Calculated properties

non-crystalline Ga-Zn oxide of metal composition Ga:Zn = 2:1, Ga atom (bonded to 4 O; 2.51 Å from the defect) at interstitial H (charge -1; as a hydroxyl; nearest metals Ga at 2.5 Å, Zn at 2.5 Å, Ga at 2.5 Å, Ga at 2.7 Å and Ga at 2.8 Å)
functional: HSE06 on r2SCAN geometries
remark: such values missed their lab check; a learned potential made the glass; metals trap two of the electrons
C_Q (e²qQ/h) of ⁷¹Ga: -9.9 MHz

non-crystalline Ga-Zn oxide of metal composition Ga:Zn = 1:2, Ga atom (bonded to 4 O; 3.30 Å from the defect) at interstitial H (charge -1; as H on metal; nearest metals Zn at 1.7 Å, Zn at 1.8 Å, Zn at 1.9 Å, Zn at 2.6 Å and Zn at 3.3 Å)
functional: HSE06 on r2SCAN geometries
remark: such values missed their lab check; a learned potential made the glass; usually not the lowest form at this charge
C_Q (e²qQ/h) of ⁷¹Ga: -17.6 MHz

monoclinic HfO2 [P21/c], Mg on Hf's site next to Ta on Hf's site, charge -2, spin 1/2, about C1 symmetry, nucleus: Hf with 7 O at 2.06 to 2.24 Å, 3.44 Å from the atom with the most spin
functional: HSE06
local spin population from Voronoi analysis: 0.010 electrons
integrated d spin density inside the atomic PAW sphere: 0.009 electrons

amorphous In-Zn oxide (In:Zn = 2:1), In atom (neighbours O at 2.10, 2.19, 2.21 and 2.28 Å; H at 1.81 Å; nearest metal In at 3.02 Å; 1.81 Å from the defect) at an O vacancy holding two H (charge 0; as two H on metals; the missing O was bonded to 4 In; nearest metals In at 2.1 Å, In at 2.3 Å, In at 2.4 Å, In at 2.8 Å and Zn at 3.7 Å)
functional: r2SCAN
remark: such values missed their lab check, which had only other elements; a learned potential made the glass
C_Q(¹¹⁵In): -259 MHz
quadrupolar asymmetry: 0.64

reaction Cu(P(CH3)3)(Cp)* → Cu(P(CH3)3)* + (Cp)* on Al-terminated θ-CuAl2(001) precovered with 6.6 CH3 per nm², 1.83 nm² of surface per periodic cell
functional: optB88-vdW//rev-vdW-DF2
remark: the same calculation in rev-vdW-DF2 missed its lab check on clean surfaces' barriers; the surface itself rearranges; the saddle has no imaginary mode on a rigid slab; the layer rearranges into a higher form than its reference, and a lower one may exist
forward barrier E$_a$,fwd, referenced to the adsorbed reactant: 0.62 eV

CH$_2$OH adsorbed on Ru(10$\bar{1}$5) precovered with 2.4 Me-amd per nm², 1.69 nm² cell, Me-amd: N,N'-dimethylacetamidinate
functional: RPBE//rev-vdW-DF2
remark: the same calculation in rev-vdW-DF2 missed its lab check on clean surfaces
ΔE$_{form}$ with CH$_4$, H$_2$O and H$_2$ gases as the energy reference: 2.05 eV

4H-SiC [P6$_3$mc, hexagonal], chlorine replacing carbon paired with beryllium replacing silicon (ClC–BeSi), 4H phase, S = 1/2 center at the C h site and Si k site, net charge 0 e, local symmetry close to C1
functional: PBEsol on HSE06 geometries
integrated spin density summed over all Be sites: 0.00 electrons
integrated spin density summed over all C sites: 0.29 electrons
integrated spin density summed over all Cl sites: 0.02 electrons
integrated spin density summed over all Si sites: 0.68 electrons

surface-hydroxylated anatase TiO$_2$(001) (4.7 OH_t/nm²), Ti atom (in C7H11NTi; bonded to N and 5 C, and to 2 O of the surface) of the adsorbed product of the step O-H* + O-Ti(C5H5)(NMe2)2* → (O)2Ti(C5H5)(NMe2)* + HNMe2 (earlier: TiCp(NMe2)3 binds at O-H and loses NMe2 as HNMe2), θ = 0.78 nm⁻²
functional: PBEsol ΔSCF on r2SCAN+rVV10 geometries
remark: its lab check passed, but had no case like this; the real surface's full reconstruction is left out; the product may have lower forms; less sure for a transition metal in a compound
Ti 2p3/2 core-level shift with respect to the substrate line: -1.38 eV

the aqueous cleavage of the Si-C bond of Si(OH)3-CH2SiH3 (a cluster model of SiC or SiCO) by HF, 6 further explicit waters, etchant at 1 mol/L, dissociative path
functional: LC-ωPBE-D3(BJ)/SMD//B3LYP-D4
remark: this method missed its lab check; no saddle was found, so a constrained structure stands in for it
Gibbs free energy of the third transition state (Si–F bond formation with 2 H transfers) relative to the separated reactants at 25 °C: 156.9 kJ mol⁻¹

MgO [Fm-3m], Sc on Mg's site next to a vacancy of Mg, charge 0, spin 1/2, about Cs symmetry, nucleus: Mg with 6 O at 2.01 to 2.22 Å, 2.22 Å from the atom with the most spin
functional: PBEsol on HSE06 geometries
remark: HSE06, which gave the structure, may spread the hole too far; the isotropic part lacks core polarization
isotropic part of the ²⁵Mg hyperfine tensor: 2.70 MHz
anisotropic ²⁵Mg hyperfine coupling constant b (A∥ = a + 2b): -0.50 MHz

GaAl7N8 [Cm], Ir on Al's site, an ordered alloy, on the 4b site with 4 N neighbours at a mean 1.89 Å
functional: HSE06
photoluminescence linewidth at 300 K for recombination of a conduction-band electron with the defect in charge state +1: 0.60 eV

the aqueous cleavage of the Si-O bond of Si(OH)3-OH by water, 4 further explicit waters, in pure water, associative path
functional: LC-ωPBE-D3(BJ)/SMD//B3LYP-D4
remark: this method missed its lab check
ΔG(separated reactants → reactant complex) at 25 °C: 18.1 kJ mol⁻¹
ΔG for forming the first intermediate, an adduct, from the separate reactants at 25 °C: 86.6 kJ mol⁻¹
relative Gibbs energy of the adduct INT2 (25 °C, separated reactants as zero): 60.6 kJ mol⁻¹
free energy of the third transition state (Si-O bond breaking) with respect to the isolated reactants at 25 °C: 67.3 kJ mol⁻¹
relative Gibbs energy of the post-reaction complex (25 °C, separated reactants as zero): 14.2 kJ mol⁻¹

alpha-SnO [P4/nmm, tetragonal], indium replacing tin paired with fluorine replacing oxygen (InSn–FO), charge 0, atom: O with 3 Sn at 2.16 to 2.23 Å, 1 In at 2.41 Å and 1 F at 2.70 Å, 2.4 Å from the defect
functional: PBEsol ΔSCF on r2SCAN geometries
remark: such values missed their lab check
O 1s core-electron binding energy shift (ΔCEBE) relative to the pristine lattice: -0.19 eV

Al1 N1 Ti2 [P6$_3$/mmc, hexagonal], gold at an interstitial site ($\mathrm{Au_{i}}$)
functional: PBEsol on r2SCAN geometries
remark: not checked against measurements
E$_{sol}$(Au) vs. bulk Au: 1.47 eV

Ga1 Sb1 [F$\bar{4}$3m, cubic], lattice Ga atom given an initial recoil energy, primary knock-on atom with 4 bonds to Sb, directed along [-1 0.15 0.55], 46° from head-on with a bonded neighbor, aimed 1.2 Å wide of the Sb atom 4.9 Å ahead, 144-atom system at 0 K
functional: r2SCAN molecular dynamics
remark: not checked against measurements
total formation energy of the relaxed defects left by a recoil of 27.1 eV: 6.65 eV
total formation energy of the relaxed defects left by a recoil of 29.7 eV: 6.21 eV

ferroelectric Pca2_1 Hf$_{0.5}$Zr$_{0.5}$O$_2$(001) film sandwiched between O-terminated RuO$_2$(100) electrodes under short-circuit conditions, 8 cation planes thick, ordered alloy, rutile RuO2 strained to fit the film, abrupt single-domain model, polarization counted from cubic fluorite, with 1/2 O added and 1/2 H added for each outermost cation at its top interface, at the top electrode
functional: LDA on r2SCAN+rVV10 geometries
remark: the same calculation in r2SCAN+rVV10 missed its lab check; sensitive to spin; includes any change in the interface's bonding
change in the interfacial barrier E$_C$ − E$_F$ on ferroelectric switching (P away from minus toward the electrode): -0.01 eV